At the optB88-vdW//rev-vdW-DF2 level, the reaction Ta(CH3)2* → Ta(CH2)(CH3)* + H* on N-terminated ε-TaN(10-11) (remark: this method puts whole depositions too far uphill) shows a ΔE_rxn (species adsorbed separately) of -0.67 eV.

According to rev-vdW-DF2//r²SCAN+rVV10, the reaction CH3* + H* → CH4(g) (recombinative desorption) at neighbouring atoms of two dimers in one row (Ge-CH3 and Ge-H) on otherwise hydrogen-terminated Ge(001) 2x1 surface (2.56 nm² supercell) (remark: not checked against measurements) has an overall reaction energy, products separated of 0.87 eV, an energy change of reaction up to the adsorbed products of 0.74 eV and a desorption energy of the gaseous product of 0.14 eV.

According to r²SCAN+rVV10//rev-vdW-DF2, the reaction N2H4* + F* → NH2NH* + HF* on the Ir(100) surface (remark: not checked against measurements) has a ΔE_rxn (species adsorbed separately) of 0.23 eV.

According to optB88-vdW//rev-vdW-DF2, the reaction Ti(CH2)* → Ti* + CH2* on Si/Ti-terminated C54-TiSi2(131) (axes a < b < c) (remark: this method puts whole depositions too far uphill) has a ΔE_rxn (species adsorbed separately) of -0.08 eV.

According to RPBE//rev-vdW-DF2, SiH2Cl2* dissociation to SiHCl2* + H* over Si-precovered, Si-terminated TaSi2(10-12) (11.8 adatoms/nm²) (supercell area of 1.53 nm²) (remark: not checked against measurements) has a ΔE_rxn (species adsorbed separately) of -1.24 eV.

At the RPBE//rev-vdW-DF2 level, the reaction HCOOH* → COOH* + H* on Ru(0001) precovered with 1.3 cod per nm² (1.59 nm² cell, cod: 1,5-cyclooctadiene) (remark: not checked against measurements) shows a ΔE_rxn (species adsorbed separately) of -0.77 eV.

According to rev-vdW-DF2 on r²SCAN+rVV10 geometries, the reaction Ta-N + CH3OH → Ta-OCH3 + H-N of one molecule with one Ta-N bond in glassy Ta3N5 (at one 1.91 Å bond selected for low product energy, attacked Ta coordinated by 6 N, leaving N by 3 Ta, Ta–N–Ta angles of 95° and 112° to the breaking bond) (remark: the same calculation in r2SCAN+rVV10 missed its lab check on reaction energies; a learned potential made the glass; other bonds change too; the search is unsure in glasses with a metal; the molecule falls apart with no barrier; the attacked bond doesn't fully break) has an energy of reaction from the separated gas molecule and glass, negative when energetically favored of -0.10 eV.

According to rev-vdW-DF2, the reaction H2O* + O* → 2 OH* on Ru/Si-terminated CsCl-type RuSi(110) precovered with 14.4 Si per nm² (supercell area of 0.97 nm²) (remark: not checked against measurements; the surface itself rearranges; an adsorbed state may be short-lived) has a ΔE_rxn (species adsorbed separately) of -0.29 eV.

At the HSE06-D3(BJ)//r²SCAN+rVV10 level, the ligand transfer F* + AlCl(CH3)2 → CH3* + AlFCl(CH3), which hands CH3 to a top Al atom (originally bonded to 6 F; already with 2 CH3 in place of as many F) on 6-fold site of α-AlF3(01-12) (1.92 nm² supercell) (remark: not checked against measurements; other bonds change too) shows a reaction energy at infinite separation of both reactants and products of 0.72 eV, an energy change from the separated reactants to the products as adsorbed, desorption not included of -1.55 eV and a product desorption energy of 2.27 eV.

According to optB88-vdW//rev-vdW-DF2, the reaction of adsorbed RuH with adsorbed H to give adsorbed Ru and adsorbed H2 on Al/Ru-terminated RuAl(110) (remark: this method puts whole depositions too far uphill) has a ΔE_rxn (species adsorbed separately) of 0.16 eV.

At the r²SCAN+rVV10//rev-vdW-DF2 level, the reaction Al(iPr-amd)I2* → AlI2* + iPr-amd* on Al/Cu-terminated θ-CuAl2(101) (iPr-amd: N,N'-diisopropylacetamidinate) (remark: this method puts whole depositions too far uphill) shows a ΔE_rxn (species adsorbed separately) of 0.19 eV.

According to r²SCAN+rVV10, the reaction Si-CH3 + CH3OH → Si-OCH3 + CH4 of one molecule with one Si-CH3 bond in carbon-doped oxide (SiCOH) with one CH3 per Si (amorphous Si22C22O33H66 model) (at a typical Si–C linkage of 1.86 Å, target Si bonded to 2 O and 2 C, leaving C to 3 H and 1 Si, with Si–C–X angles of 110°, 111° and 112°) (remark: this method missed its lab check on reaction energies; the glass is a bond-switching model) has a reaction energy ΔE (from the isolated molecule and bare glass, byproduct released as gas, negative if favorable) of -1.31 eV.

According to r²SCAN+rVV10//rev-vdW-DF2, the reaction Mo(HN(CH3)2)(N(CH3)2)3N* → Mo(N(CH3)2)3N* + HN(CH3)2* on Mo/N-terminated β-Mo2N(001) (remark: this method puts whole depositions too far uphill) has a ΔE_rxn (species adsorbed separately) of -1.40 eV.

At the RPBE//rev-vdW-DF2 level, the bond-breaking step that turns adsorbed SiF2I2 into adsorbed SiF2I plus iodine adatom on Co/Si-terminated CoSi2(110) (remark: not checked against measurements) shows a ΔE_rxn (species adsorbed separately) of -1.33 eV.

At the r²SCAN+rVV10//rev-vdW-DF2 level, the reaction Ti(N(CH3)2)3(NH2)(Cp)* → Ti(N(CH3)2)3(Cp)* + NH2* on N/Ti-terminated TiN(100) (remark: this method puts whole depositions too far uphill) shows a ΔE_rxn (species adsorbed separately) of -0.03 eV.

According to rev-vdW-DF2//r²SCAN+rVV10, the etch step (*O)SiF3 + HF(g) + NH3(g) → *OH + NH3(g) + SiF4(g) (HF breaking the last Si-O back bond, with NH3 as the proton's relay; once the site has reacted with 2 HF) on a-SiO2 with a free-OH surface coverage of 1.4 groups/nm² (Si center with bond distances of 1.56, 1.57 and 1.58 Å to F and 1.59 Å to O before reaction, 1.59 Å bond cleaved, 1.45 nm² simulation cell) (remark: not checked against measurements; one patch of a glass that a learned potential made; one site of one small amorphous model; the product is barely a minimum; the surface is metastable, as it has a lower form) has an energy of reaction from infinitely separated reactants to surface-bound products prior to desorption of -1.06 eV and an energy cost of releasing both volatile products from the surface into the gas phase of 1.09 eV.